- PbCsBr2Cl in P4/mmm, no. 123, under biaxial strain of +2% in the (110) plane: DFT (LDA) lattice parameter along the a axis 5.792 Å, lattice constant c 5.621 Å, ρ_calc 4.719 g cm⁻³, ⟨d_NN⟩ 3.085 Å, minimum first-shell coordination distance d_min of Cs 4.011 Å, longest Cs bond length in the first coordination shell 4.178 Å
- NbS2Cl2, 2D sheet: DFT (LDA) electron affinity (EA) 4.25 eV
- SnZrPb2O6 in P4/mmm, no. 123: DFT-PBEsol formation energy per atom -2.00 eV per atom
- HgCd2Zn2S5 in R3m, +1% biaxial strain in the (0001) plane: DFT-PBE lattice parameter along the a axis 4.094 Å, lattice constant c 49.84 Å, ρ_calc 4.934 g cm⁻³, ⟨d_NN⟩ 2.452 Å, minimum first-shell coordination distance d_min of Cd 2.542 Å, longest Cd bond length in the first coordination shell 2.561 Å